DFT results

Formula	Space group	Case	measured	Functional	Remark	net spin moment [μB per atom]
MgCdMn4S2Se4	P1	fixed MgCdZn4S2Se4 cell	-	DFT-HSE06	-	1.7
antiperovskite Mn4N	Pm-3m	-	saturation moment per atom = 0.2 μB	DFT-r2SCAN	-	2.8
VNbO4	Cmm2	FM configuration	-	DFT-PBEsol	-	0.3
B20 chromium monogermanide	-	at 6 GPa	-	TASK	-	1.0
FeCo2Ge4	C2/m	+2.4% (001) biaxial strain, out-of-plane dimension fixed	-	BEEF-vdW	-	0.1
Pu2Rh2In	P4/mbm	shear strain of +3% between the [110] and [001] directions	-	DFT-HSE06	-	2.0
Mn7Pd9	I4/mmm	at 3 GPa	-	DFT-PBEsol	not the ground state	1.9
TiFe2In	P4/mmm	UUDD spin arrangement	-	DFT-r2SCAN	-	0.0
VPt3	Pm-3m	at 6 GPa	VPt3 (Cu3Au type, Pm-3m) at ambient pressure: saturation moment per atom = 0.0253 μB (atomically ordered)	v2-sregTM	-	0.3
Ag2MnTeO6	R3	-	-	DFT-r2SCAN	-	0.3
orthorhombic MnCoSi	-	+2% axial strain in the [010] direction	-	PBEsol+SOC	-	1.2
Pt2Re2Se5Te3	P3m1	-	-	GAM	-	0.1